Calculated properties

[r²SCAN with spin–orbit coupling] TiInSbO₆ in P3̄1c, #163: VB spin splitting = 0.00 meV, coefficient α of the SOC-induced valence-band spin splitting = 0.00 eV Å, conduction-band spin splitting = 0.00 meV, spin-splitting parameter α of the conduction band = 0.00 eV Å
[r²SCAN with spin–orbit coupling] InLiTeS in Cc, #9: VB spin splitting = 12 meV, coefficient α of the SOC-induced valence-band spin splitting = 0.30 eV Å, conduction-band spin splitting = 15 meV, spin-splitting parameter α of the conduction band = 0.47 eV Å